DFT results

With DFT-PBEsol, we obtain for Ti4Nb4Mo7Pb (space group Cmmm) (mid pair) an average DOS within approximately ±0.4 eV of the Fermi level of 0.938 states/eV per atom.

With r2SCAN+rVV10, we obtain for TaCo (space group P2_1/m) an average DOS within approximately ±0.4 eV of the Fermi level of 0.553 states/eV per atom.

With MACE-MPA-0 (machine-learned potential), we obtain for TaNb2VN4 (space group P-6m2) a GH of 138.8 GPa, a Hill Young's modulus EH of 366.6 GPa, an elastic stiffness constant C11 of 566.8 GPa, an elastic stiffness constant C12 of 218.5 GPa, an elastic stiffness constant C13 of 206.1 GPa and an elastic stiffness constant C33 of 668.2 GPa.

Calculations on ordered Y2GaSn1.5Ge0.5 (space group Cm) with DFT-PBEsol yield a bulk modulus K of 72 GPa.

With DFT-HSE06, we obtain for ruthenium at the titanium position in rhombohedral BTO (1/9 substitution) a calculated gap between the highest occupied and lowest unoccupied levels of 1.634 eV, a net spin magnetisation per cell of 2 μ_B and a largest local magnetic moment (spin contribution) of 1.505 μ_B.

With SevenNet-l3i5 (machine-learned potential), we obtain for the (110) face of RhCoAl2 (space group Fm-3m) (8.2 Å thick layer) a surface energy γ of 1.6 J/m2.

Calculations on gallium at the germanium position in Zr2TiGeO8 (space group I-4) (1/4 substitution) with r2SCAN+rVV10 yield a calculated largest gap near EF of 3.536 eV and a calculated gap between the highest occupied and lowest unoccupied levels of 0.000 eV.

With PBEsol+DMFT, we obtain for the (10-10) face of Sc4RuZnGa2 (space group R-3m) (5.3 Å thick layer) a largest local d moment surviving at long times in the paramagnet of 0.098 μ_B, a largest instantaneous d-shell magnetic moment of 1.500 μ_B and a mass enhancement m*/m of 1.020.

With HISS, we obtain for the (100) face of GdCuO3 (space group Pnma) (6.2 Å thick layer) a calculated energy band gap of 2.1 eV.

With vdW-DF, we obtain for niobium at the selenium position in 2H β-gallium(II) selenide (1/16 substitution) (remark: doubtful: it includes the strain energy of another functional's geometry) a substitution energy E_sub of 4.9 eV.

With DFT-HSE06, we obtain for FePdNi (space group I4mm) a calculated energy band gap of 0.0 eV.

With DFT (LDA), we obtain for a neutral In-on-As antisite in In3AlN3As (space group Pm) (32-atom cell) an average DOS within approximately ±0.4 eV of the Fermi level of 0.102 states/eV per atom.